Computed values

Ga3PAs2 (P3m1), -3% uniaxial strain along [1-100]; MACE-MPA-0 (machine-learned potential); E_strain: 6.299 meV atom⁻¹; uniaxial stress (tension positive): -2.914 GPa
SnO (stannous oxide), free-standing 2D crystal; PBEsol; lowest q = 0 optical phonon frequency ν_opt (minus sign if imaginary): 107.3 cm-1
FeCaOS (#36), -1.5% biaxial strain in the (001) plane; MS2; magnetization M: 0.0 μB per atom
BiSbSTe2 (#8), +1.6% biaxial strain in the (100) plane, other dimensions held; PET-OMat-S+D3(BJ) (machine-learned potential); E_strain: 4.160 meV atom⁻¹; mean biaxial stress (tension positive): 1.340 GPa
Bi2TiZr2Mg (#71), +2% biaxial strain in the (001) plane; LDA; D(E) averaged from about 0.2 eV below to about 0.2 eV above EF: 0.720 states/eV per atom
r-boron nitride (#160); rVV10; shear modulus (VRH average): 93.47 GPa; polycrystalline Young's modulus (Hill): 228.2 GPa; elastic constant C11: 867.2 GPa; elastic constant C12: 188.6 GPa; elastic constant C13: -0.93 GPa; vs observed: BN (cubic, F-43m): shear modulus 405 GPa (polycrystal, 298 K); BN (phase not stated): Young's modulus 33.9 GPa (ceramic, 296 K, hot-pressed, perpendicular orientation)
GePbCSn (#115), -1.6% biaxial strain in the (001) plane; PBE; unit cell dimension a: 3.960 angstrom; unit cell dimension c: 12.20 angstrom; theoretical density: 7.128 g/cc; average nearest-neighbor distance: 2.434 angstrom; shortest bond length from Sn to its first coordination sphere: 2.288 angstrom; maximum first-shell Sn–neighbour separation r_max: 2.615 angstrom
IrPt2PdSi4 (Pm); PBE; average distance from the Pd site to its 10 nearest neighbors: 2.698 angstrom